Simulation summary

r²SCAN with HSE06's shift gives glassy Si0.82Na0.1B0.08Ox (remark: a learned potential made the glass) a theoretical Tauc band gap of 7.32 eV and a real part of the refractive index at 633 nm of 1.478.
r²SCAN with HSE06's shift predicts that glassy Al0.6Ta0.4O1.9 (remark: a learned potential made the glass) has a theoretical Tauc band gap of 5.00 eV and a real part of the refractive index at 633 nm of 1.844.
r²SCAN+rVV10 gives glassy Ta0.6Nb0.23La0.17O2.33 (remark: a learned potential made the glass) a dens. of 6.579 g/cm^3, a Young's modulus of elasticity of 80.9 GPa, a mean cation coordination number of 5.89, an average distance between bonded atoms of 2.076 Å and a per-atom formation energy of -3.11 eV per atom.
r²SCAN with HSE06's shift gives glassy Ge0.4Se0.32S0.28 (remark: a learned potential made the glass) a real part of the refractive index at 1550 nm of 2.592.